With r²SCAN shifted to the HSE06 gap, we obtain for La3CdAlS7 (space group P63) a refractive index at long wavelengths of 2.48, an electronic permittivity of 6.13, a refractive index at 589 nm of 2.61, a birefringence at long wavelengths of 0.010, a birefringence at 589 nm of 0.010 and a Abbe number of 14.
Calculations on Al4ZnAu (space group P4/mmm, no. 123) with r²SCAN yield an interband ε2 (3 eV) of 28 and an interband ε2 (5 eV) of 5.5.
With r²SCAN, we obtain for BiWO4F (space group C2/m) an electron mass (at 7° from a) of 1.4 m_e, an electron mass (along b) of 2.2 m_e and an electron mass (at 7° from the normal to the ab plane) of 6.2 m_e.
Calculations on CaLa6In5 (space group Immm) with r²SCAN yield an interband ε2 (0.5 eV) of 53, an interband ε2 (0.75 eV) of 45, an interband ε2 (1 eV) of 39, an interband ε2 (1.25 eV) of 33, an interband ε2 (1.5 eV) of 29 and an interband ε2 (2 eV) of 21.